DFT results

Compound & Symmetry & Case & Theory & Result \\
\hline
ordered MgSe$_{0.75}$S$_{0.25}$ & P-43m & - & r2SCAN & atomic volume 25.2 Å^3/atom \\
Mg2Rh3Si & Cmmm & (010) surface, 19.0 Å film & r2SCAN & D(E) averaged from about 0.2 eV below to about 0.2 eV above E$_{F}$ 0.295 states/eV per atom \\